First-principles data

Crystal & Space group & Case & Theory & Calculated bandgap [eV] \\
\hline
tetragonal PoGa₂Se₄ & I4/m & - & LDA & 1.20 \\
rhombohedral RhPd₃As₈ & R3̄ & (0001)-oriented surface, 10.4 Å thick & GGA-PBEsol & 0.00 \\